Calculated properties

When a-SiO$_2$/largely crystalline HfO$_2$ with a dipole layer of mixed oxide, 50% In plus 50% Sn is calculated with r2SCAN (remark: a learned potential made the glass), the threshold voltage shift is -0.106 V, the added stack thickness Δt is 2.532 angstrom and the (E − E$_{crystalline}$ oxide) per cation is 0.599 eV.

When a-SiO$_2$/largely crystalline HfO$_2$ with a dipole layer of mixed oxide, 50% Al plus 50% Na is calculated with r2SCAN (remark: a learned potential made the glass), the threshold voltage shift is -0.811 V, the added stack thickness Δt is 1.756 angstrom and the (E − E$_{crystalline}$ oxide) per cation is -0.556 eV.

When a-SiO$_2$/largely crystalline HfO$_2$ with a dipole layer of mixed oxide, 50% Sr plus 50% Zr is calculated with r2SCAN (remark: a learned potential made the glass), the threshold voltage shift is -0.602 V, the added stack thickness Δt is 2.548 angstrom and the (E − E$_{crystalline}$ oxide) per cation is -0.470 eV.